DFT results

TiN(111), with a full layer of NH in the places of the next N, tetrakis(dimethylamido)hafnium adsorbed, 0.93 nm² cell by r2SCAN+rVV10 -> change in the cell's dipole moment on adsorption (positive if its positive end points outward) -0.02 e Å, change in work function on adsorption 0.04 eV, zero-point correction to the adsorption energy 0.04 eV, harmonic entropy of adsorption (250 °C, 1 bar) -226 J/(mol K)
methyl-terminated amorphous SiO2 with residual OH (2.8 Si-CH3 and 1.4 OH per nm²), a model of SiOCH, trichloro(propyl)silane adsorbed, surface cell area 1.45 nm² by r2SCAN+rVV10 (remark: one patch of a glass that a learned potential made; the slab may have a lower form) -> change in the cell's dipole moment on adsorption (positive if its positive end points outward) -0.22 e Å, zero-point correction to the adsorption energy 0.01 eV, harmonic entropy of adsorption (250 °C, 1 bar) -179 J/(mol K)
bare ruthenium(0001), NH3 adsorbed on a full inhibitor layer of acetylacetone (enol) (bound by Hacac → C5H7O2* + ½ H2; 2.5 per nm²), surface cell area 1.57 nm² by r2SCAN+rVV10 -> change in the cell's dipole moment on adsorption (positive if its positive end points outward) 0.16 e Å, change in work function on adsorption -0.18 eV, zero-point correction to the adsorption energy 0.15 eV, harmonic entropy of adsorption (250 °C, 1 bar) -166 J/(mol K)
amorphous Si3N4 with 4.3 NH2 and 4.3 NH per nm², MoO2Br2 adsorbed, 1.16 nm² cell by r2SCAN+rVV10 (remark: one patch of a glass that a learned potential made; the slab has a lower form) -> change in the cell's dipole moment on adsorption (positive if its positive end points outward) -0.67 e Å, zero-point correction to the adsorption energy 0.06 eV, harmonic entropy of adsorption (250 °C, 1 bar) -194 J/(mol K)
a-Ta2O5 with a surface OH coverage of 4.7 per nm², MoO2Br2 adsorbed, surface cell area 1.27 nm² by r2SCAN+rVV10 (remark: includes a surface proton's move; one patch of a glass that a learned potential made; the slab has a lower form) -> change in the cell's dipole moment on adsorption (positive if its positive end points outward) -1.05 e Å, zero-point correction to the adsorption energy 0.05 eV, harmonic entropy of adsorption (250 °C, 1 bar) -203 J/(mol K)
a-Al2O3 surface covered with fluorine at 7.2 atoms/nm², MoF6 adsorbed, surface cell area 1.11 nm² by r2SCAN+rVV10 (remark: a lower, reacted state exists; includes a rearrangement of the surface; one patch of a glass that a learned potential made; the slab has a lower form) -> change in the cell's dipole moment on adsorption (positive if its positive end points outward) -0.11 e Å, zero-point correction to the adsorption energy 0.06 eV, harmonic entropy of adsorption (250 °C, 1 bar) -191 J/(mol K)
amorphous HfO2 with 6.7 OH per nm², C6H6 adsorbed, 1.19 nm² cell by r2SCAN+rVV10 (remark: one patch of a glass that a learned potential made) -> change in the cell's dipole moment on adsorption (positive if its positive end points outward) 0.02 e Å, zero-point correction to the adsorption energy 0.02 eV, harmonic entropy of adsorption (250 °C, 1 bar) -133 J/(mol K)